Computed values

rev-vdW-DF2 gives the reaction Ni(CH3CH(CH2)CH3)(tmeda)Cl* → Ni(CH3C(CH2)CH3)(tmeda)Cl* + H* on Al-terminated Ni2Al3(10-11) (tmeda: tetramethylethylenediamine) (remark: this method puts whole depositions too far uphill; a pose with a barely broken bond is lower) a ΔrE for separately adsorbed species of -0.12 eV.
HSE06 on r2SCAN+rVV10 geometries predicts that the polar Pca2₁ phase of Hf0.25Zr0.75O2 with 3.12 cat.% Ge (stress-free, one quasi-random Zr24Hf7GeO64 cell, lowest unconstrained path found for polarization reversal in 32 formula units) has a calculated energy band gap (at the transition state) of 5.79 eV.
r2SCAN with HSE06 band edges gives interstitial Cr in GaAl3P4 (P-43m) (an ordered alloy, in the growth that favours it most, with chemical potentials relative to the elements of -0.19 eV for Cr) (remark: a lower state may be missing; the defect may not keep this charge in a larger cell; an unsure finite-size correction; not checked against measurements) a defect formation energy ΔHD,q (q = +3, EF = EV) of 0.56 eV.
RPBE//rev-vdW-DF2 gives SiH3 adsorbed on Ni/Si-terminated NiSi(111) precovered with 1.9 (EtCp) per nm² (1.54 nm² cell) (remark: the same calculation in rev-vdW-DF2 missed its lab check on clean surfaces; the clean surface's cell may differ in width) a weakening of adsorption relative to the clean surface (positive if weaker) of 0.04 eV.
HSE06 predicts that a pair made of Si at the As position and an As vacancy in zincblende GaAs (charge +1, spin 1/2, about Cs symmetry, nucleus: As with 4 Ga at 2.45 to 2.48 Å, 2.46 Å from the atom with the most spin, mean of 2 alike) (remark: this charge is never the stable one; the isotropic part lacks core polarization; in a test radical the isotropic part was over 25% off the all-electron value) has a smallest-magnitude principal value of the ⁷⁵As hyperfine tensor of 14.2 MHz, an arsenic-75 hyperfine tensor eigenvalue with the middle absolute value of 17.6 MHz and a principal HFCC A(⁷⁵As), greatest in magnitude of 54.9 MHz.
HSE06 gives Hf on Si's site next to interstitial Cu in α-quartz SiO2 (P3221) (charge 0, spin 1/2, about C1 symmetry, nucleus: Cu with 2 O at 2.14 to 2.17 Å and 1 Hf at 2.61 Å, part of the defect and with the most spin) (remark: transition-metal guests' couplings missed their lab check; this charge is never the stable one; the orbital term is left out, and may be large) an axial hyperfine parameter b of copper-63 (A∥ = a_iso + 2b) of 26.6 MHz.
DD-r2SCAN gives a pair made of Ti at the Hf position and Y at the Hf position in monoclinic HfO2 (P21/c) (in its lowest form at each charge) (remark: the pair may not be bound; not checked against measurements) a V_rel (q = -3, EF = VBM) of 14.6 Å³ and a relaxation volume ΔV_rel of the -3 charge state, Fermi energy at the conduction band edge of 10.8 Å³.
PBEsol ΔSCF on r2SCAN+rVV10 geometries predicts that a Si atom (bonded to 2 H and 2 I) of intact adsorbed SiH2I2 on amorphous Al2O3 with 7.2 F per nm² (coverage 0.90 per nm²) (remark: not checked against measurements; one small patch, and a learned potential made the glass; the surface is metastable, as it has a lower form) has a Si 2p3/2 XPS chemical shift vs. Si bonded to 2 H and 2 I in SiH2I2 vapor of 0.04 eV.
harmonic transition-state theory on r2SCAN+rVV10//rev-vdW-DF2 gives the reaction Ti(N(CH3)2)2Cl2* → Ti(N(CH3)2)Cl2* + N(CH3)2* on Si-terminated C49-TiSi2(021) (axes a < c < b) (remark: the same calculation in rev-vdW-DF2 missed its lab check on barriers) a log10 of the forward rate constant in s⁻¹ at 200 °C of 7.9, a log10 of the forward rate constant in s⁻¹ at 300 °C of 8.8, a log10 of the forward rate constant in s⁻¹ at 400 °C of 9.4, a 300 °C reverse rate constant per site at unit coverages, log10(k/s⁻¹) of 5.0 and a log10 of the probability of reaction per surface impingement from the gas at 300 °C of 0.0.
RPBE//rev-vdW-DF2 predicts that the reaction Rh(CH2CHCH2)3* → Rh(CH2CHCH2)2* + CH2CHCH2* on Rh(211) precovered with 7.9 NH per nm² (1.78 nm² cell) (remark: the clean surface's value is doubtful) has a change in transition-state energy from the clean surface, with both energies relative to the gas of 2.59 eV.
r2SCAN+rVV10 predicts that the reaction O-H* + WF6 → O-WF5* + HF (first ligand exchange) on hydroxylated monoclinic ZrO2(001), with 7.5 bridging OH per nm² (1.07 nm² cell) (remark: not checked against measurements) has an energy of adsorption of the unreacted species (exothermic taken as negative) of -1.58 eV, a ΔE_rxn (separated reactants → separated products) of -1.30 eV, an E(adsorbed products before desorption) − E(separated reactants) of -2.07 eV and a ΔE for desorption of the volatile product of 0.77 eV.
r2SCAN-D4//ωB97X-D3(BJ) gives the gas-phase ion-pair formation e⁻ + Hf(NMe2)3(SMe) → Hf(NMe2)2(SMe)⁺ + NMe2⁻ + e⁻ (remark: not checked against measurements) a 0 K thermochemical threshold energy of 9.12 eV.
HSE06 predicts that Be on W's site in WO3 (P21/c) (remark: this charge state isn't settled) has a shortest Be–O bond length, q = +2 of 1.53 Å, an off-center displacement of Be (charge state +2) of 1.18 Å, a shortest Be–O bond length, q = +1 of 1.57 Å, an off-center displacement of Be (charge state +1) of 0.96 Å, a shortest Be–O bond length, q = -1 of 1.57 Å and an off-center displacement of Be (charge state -1) of 0.78 Å.
harmonic transition-state theory on RPBE//rev-vdW-DF2 gives the reaction Zr(cyclo[CCHCHCHCH])(Cp)* → Zr(Cp)* + cyclo[CCHCHCHCH]* on Al-terminated D023-ZrAl3(110) a 300 °C reverse rate constant per site at unit coverages, log10(k/s⁻¹) of 5.0.
r2SCAN+rVV10 predicts that one He atom in GeO2 in non-crystalline form (at one cell's lowest site, centred 3.09 Å from the nearest atom of the undisturbed glass, closest contact He to O 3.08 Å) (remark: not checked against measurements; a learned potential made the glass) has a dissolution energy (referenced to the free gas, negative if favorable) of -0.04 eV and a ZPE correction to the solution energy of 0.01 eV.
ωB97X-D3(BJ) gives the transition state of the gas-phase ligand exchange BBr3 + TiCl4 → BBr2Cl + TiBrCl3 (singlet path, step 1 of 2) an imag. freq. (abs. value) of 176 cm⁻¹ and a sum of Hirshfeld charges on the atoms of the first reactant of 0.01 e.
LDA gives SrZrO3 in the perovskite structure with 1 Na and 1 F substituting for Sr and O, respectively, per 8 f.u. (lowest arrangement found, stress-free, space group Pm, pseudocubic axes a ≤ b ≤ c, single domain at 0 K and fixed strain) (remark: the same calculation in r2SCAN+rVV10 missed its lab check; the cell is polar, so this may be a frozen ferroelectric's response) a smallest principal component of the static permittivity tensor of 28.3, a middle eigenvalue of the static dielectric tensor of 30.9 and a highest principal value of the static permittivity tensor of 34.4.
DD-r2SCAN predicts that a pair made of Ti at the Si position and a N vacancy in beta-Si3N4 (P63/m) (on the N site with 3 Si neighbours at a mean 1.73 Å, net spin 0 μB at charge +3 and 1 μB at charge +2, in a metastable form at charge +3) (remark: one charge is never the lowest (negative U)) has a mass-weighted displacement ΔQ between charge states +3 and +2 of 3.21 amu^½ Å and a largest shift in atomic position between the relaxed +3 and +2 charge states of 0.55 Å.
r²SCAN gives a Zn atom (bonded to 4 O; to 5 O without the defect; 2.35 Å from the defect) at an O vacancy with one H 4.3 Å away (charge -1; as H on metal; the missing O was bonded to 2 In and 2 Zn; the metals nearest to the vacant site are In at 1.7 Å, Zn at 1.9 Å, Zn at 2.0 Å, Zn at 2.6 Å and Zn at 3.3 Å) in non-crystalline In–Ga–Zn oxide with [In]:[Ga]:[Zn] = 1:1:2 (remark: not checked against measurements; a learned potential made the glass; it may ionize in a larger cell; metals trap two of the electrons, and in HSE06 such forms are almost never as stable as charge +1; includes a lasting rearrangement of the glass; without the cell's charged background, about 0.2 eV higher per unit of positive charge; with the core hole its sign may differ) a Zn 1s binding energy shift in the initial-state approximation, relative to the Zn mean in the pristine film of -0.11 eV and an initial-state Zn 1s core-level binding energy shift relative to the same atom in the defect-free structure of 0.14 eV.
HSE06 on r2SCAN geometries gives an H atom (neighbours Ga at 1.73 Å (which has 3 O), In at 1.91 Å (3 O); nearest O at 2.58 and 2.66 Å) at an O vacancy holding one H (charge 0; as H on metal; the missing O was bonded to 2 In and 1 Ga; nearest metals In at 1.7 Å, Ga at 2.0 Å, In at 2.2 Å, Zn at 3.8 Å and In at 3.9 Å) in non-crystalline In–Ga–Zn oxide with [In]:[Ga]:[Zn] = 2:1:1 (remark: not checked against measurements; a learned potential made the glass; it may ionize in a larger cell; this form is never the stable one in HSE06) an A_iso(¹H) of 213 MHz, a principal value of A(¹H) with the smallest magnitude of 207 MHz, an intermediate-magnitude principal value of the ¹H hyperfine tensor of 212 MHz and a ¹H A-tensor principal value (largest by absolute value) of 220 MHz.
rev-vdW-DF2 on r2SCAN+rVV10 geometries predicts that single Ca atom on free-standing monolayer 1H-WS2 with one S of the top layer substituted by O (remark: the same calculation in r2SCAN+rVV10 missed its lab check) has a binding energy at the most stable site, relative to the free atom (positive = bound) of 1.62 eV, a relative energy of the permeation transition state (reference: isolated atom) of 5.52 eV, a lowest-energy-site energy with respect to an adatom on the pristine monolayer of -0.76 eV and an energy at the through-sheet saddle point with respect to an adatom on the defect-free sheet of 6.38 eV.
r²SCAN gives Si on C's site near the interface of nitrided SiO2 on the polar faces of 4H-SiC (5.8 Å into the 4H-SiC from interface 2, the C face, (000-1), of 4H-SiC against nitrided SiO2, at a site bonded to 4 Si, Fermi level at the VBM of 4H-SiC, against Si and graphite) (remark: one site in one model; not checked against measurements) a ΔEf, charge state +2 of 4.70 eV, a ΔEf, charge state +1 of 4.38 eV and a ΔEf, charge state 0 of 4.49 eV.
rev-vdW-DF2 predicts that an ordered monolayer of C6H6O (R-OH → RO* + ½ H2, R = phenyl) on unmodified platinum (111) (remark: not checked against measurements; a small difference, which magnifies errors) has a differential reaction energy per molecule from 3.75 to 4.28 molecules/nm² (negative = favorable) of 1.5 eV and a differential reaction energy per molecule from 4.28 to 5.00 molecules/nm² (negative = favorable) of 0.4 eV.
DD-PBE0 on HSE06 geometries predicts that N on O's site next to Na on Zn's site in wurtzite ZnO (P63mc) (charge +2, spin 1, about C1 symmetry, nucleus: Zn with 3 O at 1.93 Å and 1 N at 2.08 Å, 2.08 Å from the atom with the most spin) has a zinc-67 nuclear quadrupole coupling constant (NQCC) of 31.1 MHz and an atomic spin population (Voronoi partitioning) of 0.052 electrons.
B3LYP-D4/C-PCM predicts that the second intermediate in the aqueous cleavage of the Si-Si bond of SiH3-SiH3 (a cluster model of silicon) by water (6 further explicit waters, in pure water, associative path; at this point: with the bond broken and a new group on the center) has a Si–Si distance to the leaving group of 4.188 Å, a new-bond length d(Si–O) of 1.664 Å and a ∠(new ligand–central atom–leaving group) of 43 degrees.
r²SCAN predicts that one B atom captured by the Pt monovacancy in Al2 Pt1 (Fm-3m) (B next to 8 Al) (remark: rough, from a coarse k-mesh) has an Ω_rel of -12.5 Å³.
ωB97M-V//r2SCAN+rVV10 predicts that EtSH adsorbed on Si(111), with one OH on each top Si atom (coverage 0.87 per nm², intact) (remark: not checked against measurements; an idealized termination) has a binding energy to the surface (negative if bound) of -0.50 eV.
HSE06 gives a pair made of As at the N position and Cd at the Ga position in alpha-GaN (charge 0, spin 1/2, about Cs symmetry, nucleus: N with 4 Ga at 1.94 to 1.96 Å, 3.2 Å from the atom with the most spin, mean of 2 alike) an a_iso(¹⁴N) of 8.02 MHz, a ¹⁴N dipolar HFCC A_dip (A∥ = A_iso + 2A_dip) of 2.37 MHz, an e²Qq/h (¹⁴N) of 0.47 MHz, an asymmetry parameter of the electric-field-gradient (EFG) tensor of 0.83, an atomic spin population (Voronoi partitioning) of 0.047 electrons and a s contribution to the site's PAW-sphere spin magnetisation of 0.003 electrons.
r²SCAN gives a Zn atom (bonded to 5 O; 3.20 Å from the defect) at interstitial H (charge -1; as a hydroxyl; nearest metals Zn at 2.3 Å, Ga at 2.5 Å, In at 2.7 Å, In at 3.0 Å and Ga at 3.1 Å) in amorphous In-Ga-Zn oxide (In:Ga:Zn = 2:3:1) (remark: not checked against measurements; a learned potential made the glass; it may ionize in a larger cell; metals trap two of the electrons, and in HSE06 such forms are almost never as stable as charge +1; includes a lasting rearrangement of the glass; without the cell's charged background, about 0.2 eV higher per unit of positive charge; with the core hole its sign may differ) a Zn 1s binding energy shift in the initial-state approximation, relative to the Zn mean in the pristine film of -0.04 eV and an initial-state Zn 1s core-level binding energy shift relative to the same atom in the defect-free structure of -0.09 eV.
LAK on r2SCAN geometries gives an O atom (bonded to 3 Ga; 2.99 Å from the defect) at interstitial H (charge +1; as a hydroxyl; nearest metals Ga at 2.3 Å, Ga at 2.3 Å, Ga at 2.5 Å, Ga at 2.5 Å and Ga at 3.1 Å) in am-Ga2O3 (remark: such values missed their lab check; a learned potential made the glass) a ¹⁷O quadrupole coupling constant (C_Q) of 6.96 MHz.
r2SCAN+rVV10//rev-vdW-DF2 gives the surface reaction Si2H6(ads) → 2 SiH3(ads) on Si-terminated tetragonal MoSi2(112) with 6.5 Br per nm² coadsorbed (1.24 nm² cell) (remark: not checked against measurements; the surface itself rearranges; the layer rearranges into a higher form than its reference, and a lower one may exist; the layer has a lower arrangement that the search missed) a ΔrE for separately adsorbed species of 0.03 eV.
HSE06 gives a Si dangling bond (backed by two O and one Si) with added Cl near the interface of SiO2 on Si(111) (1.4 Å into the amorphous SiO2 from interface 1) (remark: one site in one model; the site was built around H, so may be tight; a lower structure may be missing; not checked against measurements) an energy of the passivation reaction with respect to free Cl2 molecules, for a Fermi level at the center of the Si bandgap (negative values exothermic) of -3.16 eV and a ΔE_rxn for passivation (HCl in, 1/2 H2 out, EF at Si midgap, neg. = exothermic) of -2.18 eV.